PBE+D3(BJ) predicts that a two-dimensional (2D) nanosheet of STeW (space group P6_3mc) (1-layer) has a cleavage energy Ecl of 0.71 J/m².
PBEsol gives the (001) facet of marcasite FeTe2 (film thickness 3.8 Å) a density of states within about 0.2 eV of the Fermi energy of 1.039 states/eV per atom, a DOS spin polarization near EF of -29.49 % and a largest local spin magnetic moment μ_spin of 1.453 μ_B.
PBE gives neutral antisite As on the P sublattice (site 3 of 3) in a sheet of AsP (supercell of 36 atoms, under phosphorus-rich conditions) (remark: doubtful: it includes the strain energy of another functional's geometry) an E_f of -0.07 eV.
LDA gives a two-dimensional (2D) nanosheet of HfSeTe (space group P3m1) (2-layer stack) a density of states within about 0.2 eV of the Fermi energy of 0.232 states/eV per atom.